DFT results

PtSnSe (space group No. 29)
functional: HSE06, on the structure from r2SCAN+rVV10, of the electrons alone, at long wavelengths
birefringence in HSE06: 0.087
refractive index in HSE06: 4.299